Calculated properties

formula & space group & case & functional & remark & result \\
\hline
reactant complex of the gas-phase reaction MoO2(acac)2 + cyclo[NHSiH2NHSiH2] → MoO(cyclo[NSiH2NHSiH2])(acac)2(OH) & - & singlet; second reactant: a molecular model of a silazane ring of two Si; surface modeled: silicon nitride; acac: acetylacetonate & r2SCAN-D4//ωB97X-D3(BJ) & not checked against measurements; a structure keeps a stray imaginary mode & H$_{rel}$ (298 K, separated reactants as zero) -32.7 kJ/mol \\
clean ($\bar{1}$11)-oriented monoclinic HfO$_2$ surface & - & surface Hf atom (bonded to 6 O, and to F of the adsorbate; 1.3 Å below the adsorbate-free surface's top heavy atom) beside reacted CF2 (split into CF (on Hf and O) and F (on Hf)), coverage 0.76 per nm² & PBEsol ΔSCF on r2SCAN+rVV10 geometries & its lab check passed, but had no case like this; other products may be lower; less sure for a transition metal in a compound & Hf 4f7/2 chemical shift referenced to the substrate's own Hf 4f7/2 line -0.12 eV \\
wurtzite GaN & P6$_3$mc & calcium–cadmium defect pair ($\mathrm{Ca_{Ga}}$–$\mathrm{Cd_{Ga}}$), net spin 0 μB at charge 0 and 1 μB at charge -1 & DFT-r2SCAN & the spin is unsure; may be a broken-symmetry spin state; depends on the cell's size & mass-weighted structural difference ΔQ = (Σ m$_i$ ΔR_i²)^½ between charge states 0 and -1 0.41 amu^½ Å; peak atomic displacement for the 0/-1 charge-state pair 0.03 Å \\
Al2SbAs & P-4m2 & Ca on Al's site, an ordered alloy & r2SCAN+rVV10 with HSE06 band edges & a further charge may be stable; this method missed its lab check & most positive stable charge 0.00 e; lowest stable defect charge state -1 e \\
substoichiometric polar Pca2_1 ZrO$_2$ with uncompensated oxygen vacancies occupying 1.56% of the O sublattice & - & (001) film at -2% biaxial strain, Zr32O63 cell, uniform polarization reversal through the tetragonal structure & r2SCAN+rVV10 & not checked against measurements & polarisation switching barrier 43.6 meV per formula unit; energy of the polarization-reversed state with respect to the starting state, for a fixed dopant arrangement 0.1 meV per formula unit; P$_s$ = ΔP/2 along the c axis 61.2 μC/cm2 \\
the aqueous cleavage of the Si-O bond of SiF3-OSn(OH)3 (a cluster model of a silicate of Sn) by HF with H3O⁺ & - & 3 further explicit waters, etchant at 1 mol/L, its parts already together, associative path & LC-ωPBE-D3(BJ)/SMD//B3LYP-D4 & this method missed its lab check; includes the metal's uptake of water; the metal may hold too few waters; forms with a further bridge, which can be much lower, were left out & relative free energy ΔG of the adduct INT3 at 25 °C with the separated reactants as reference -66.7 kJ/mol; G$_{TS4}$ − ΣG(isolated reactants) at 25 °C (cleavage of the Si–O bond and transfer of H) -31.7 kJ/mol; ΔG of the product complex vs. separated reactants (25 °C) -47.8 kJ/mol \\
InGaZnO4 (R3m) with P on 11.1% of the Zn sites (1.4×10²¹ cm⁻³) & - & crystal with Ga and Zn in separate layers, periodic array of neutral dopants, at the undoped r2SCAN lattice, site symmetry m, no spin-orbit coupling & TASK on r2SCAN geometries & not checked against measurements; the host is distorted throughout the cell; another form is close in energy, and other methods may prefer it & doping-induced shift of the lowest level of the split conduction band edge -1.476 eV; spectral weight of the lowest level formed by splitting of the conduction band edge E$_c$ 18 %; shift of the second-lowest split CBM level upon doping 0.155 eV; spectral weight of the second-lowest CBM-derived level 76 % \\
beta-Si$_3$N$_4$ & - & hafnium–oxygen defect pair ($\mathrm{Hf_{Si}}$–$\mathrm{O_{i}}$), charge 0, atom: N with 1 O at 1.49 Å, 2 Si at 1.76 Å and 1 Hf at 2.15 Å, 1.5 Å from the defect & PBEsol ΔSCF on r2SCAN geometries & such values missed their lab check & N 1s core-level shift relative to the same site in the perfect crystal 1.93 eV; N 1s core-level binding energy shift relative to the average over N sites in the perfect crystal 2.03 eV \\
α-cristobalite SiO2(101) with 4.9 single silanols per nm² & - & band of the rock of CH3 bonded to Si (mixed with the symmetric Si-C stretch of CH3 bonded to Si; Si-O stretch of O bonded to C and Si; the 2nd highest in wavenumber of 3 such; 2 modes per cell) at the reacting site after the step O-H* + SiMe3(OMe) → O-SiMe2(OMe)* + CH4, 1.6 nm² cell & rev-vdW-DF2 & such values missed their lab check in r2SCAN+rVV10; the product may have lower forms & intensity-weighted band center in the harmonic approximation 712 cm^-1 \\
CuAu-I ordered In$_{0.5}$Ga$_{0.5}$As & - & vacancy–hydrogen defect pair ($\mathrm{v_{As}}$–$\mathrm{H_{i}}$), In and Ga in alternate (001) planes (the real alloy is mostly random), charge +2, C2v symmetry, local vibrational mode: the 2nd highest of 3, a bend or wag of H across its bonds to In and In & PBEsol at r2SCAN's lattice & the structure may be metastable in r2SCAN & harmonic mode frequency ω (64-site supercell, Brillouin zone sampled at one point) 659 cm^-1 \\
initially bare Au(100), after adsorbing 17.8 Cl per nm² & - & removal of one surface atom as AuCl3(g), 1.34 nm² cell & r2SCAN+rVV10 & not checked against measurements; a lower structure may exist; a rebuilt layer, which a real surface needn't reach; an upper bound & E$_{rem}$, lowest value among the sites found, any ligands sourced from the surface 2.58 eV \\
gas-phase addition WO2Cl2 + SiH3N(CH3)2 → WO(N(CH3)2)(SiH3O)Cl2 & - & - & transition-state theory with Eckart tunneling on PBE0-D3(BJ)//ωB97X-D3(BJ) & not checked against measurements; overstated, as the saddle lies below the reactants; may be far slower at low pressure & log₁₀ of the rate coefficient in cm³ molecule⁻¹ s⁻¹ at 100 °C in the high-pressure limit -14.8; log₁₀ of the rate coefficient in cm³ molecule⁻¹ s⁻¹ at 200 °C in the high-pressure limit -15.2; log₁₀ of the rate coefficient in cm³ molecule⁻¹ s⁻¹ at 300 °C in the high-pressure limit -15.4; log₁₀ of the rate coefficient in cm³ molecule⁻¹ s⁻¹ at 400 °C in the high-pressure limit -15.5 \\